DFT results

We ran HSE12 on Mn substituting for Cu (site 1 of 2) in AgCu6In (#187) (substituted fraction x = 1/18) and found that its N(E) within ~0.4 eV of EF is 0.190 states/eV per atom, its spin polarisation near the Fermi level is -4.46 %, its net μ_spin per cell is 4.48 Bohr magnetons and its largest atomic spin magnetic moment is 4.424 Bohr magnetons. When YRuSn2 (Cmcm) is calculated with DFT (PBEsol), the V/N is 21 Å³/atom. When Co3Si4 (#12) is calculated with DFT-LDA, the N(E) within ~0.4 eV of EF is 0.747 states/eV per atom. When BaCa3Ge2 (#26) is calculated with r2SCAN meta-GGA, the theoretical band-gap energy is 0.5 eV.